First-principles data

When BaAl2GeS6 (P1) is calculated with r2SCAN, the stiffness matrix element C44 is 21.2 GPa, the stiffness matrix element C55 is 12.1 GPa, the stiffness matrix element C66 is 18.6 GPa, the stiffness matrix element C14 is 4.6 GPa, the stiffness matrix element C15 is -0.9 GPa and the stiffness matrix element C16 is 5.4 GPa.

We ran r2SCAN on VPd4Cu (#47) and found that its stiffness matrix element C11 is 287 GPa, its stiffness matrix element C12 is 137 GPa, its stiffness matrix element C13 is 96.9 GPa, its stiffness matrix element C22 is 236 GPa, its stiffness matrix element C23 is 169 GPa and its stiffness matrix element C33 is 267 GPa.